Calculated properties

- cubic Mg₃VO₄ in I4₁32: r2SCAN+U theoretical density 4.11 g/cm^3, energy relative to competing phases 0 meV atom⁻¹
- Mg3Ta2N4 in P21/m: r²SCAN theoretical density 7.84 g/cm^3, energy relative to competing phases 41 meV atom⁻¹, cohesive energy 5.64 eV/atom, electronic density of states at the Fermi level N(EF) 0.10 per eV per atom
- Au2GaSi2 in P63/mmc: r²SCAN theoretical density 9.54 g/cm^3, energy relative to competing phases 152 meV atom⁻¹, cohesive energy 3.75 eV/atom, electronic density of states at the Fermi level N(EF) 0.32 per eV per atom
- trigonal Cu₃NiO₆ in P3̄m1: r2SCAN+U theoretical density 5.22 g/cm^3, energy relative to competing phases 111 meV atom⁻¹, electronic density of states at the Fermi level N(EF) 0.30 per eV per atom
- monoclinic ScGe₃As₅ in C2/m: r2SCAN+rVV10 theoretical density 5.06 g/cm^3, energy relative to competing phases 155 meV atom⁻¹, cohesive energy 3.77 eV/atom, electronic density of states at the Fermi level N(EF) 0.14 per eV per atom
- monoclinic CuMnOSe in P2/c: r2SCAN+rVV10 theoretical density 5.27 g/cm^3, energy relative to competing phases 127 meV atom⁻¹, cohesive energy 4.29 eV/atom, electronic density of states at the Fermi level N(EF) 0.28 per eV per atom
- triclinic GeTeS₄ in P1̄: r2SCAN+rVV10 theoretical density 3.33 g/cm^3, energy relative to competing phases 82 meV atom⁻¹, cohesive energy 3.26 eV/atom
- triclinic Y₂NbS₅ in P1: r2SCAN+rVV10 theoretical density 4.50 g/cm^3, energy relative to competing phases 53 meV atom⁻¹, cohesive energy 5.78 eV/atom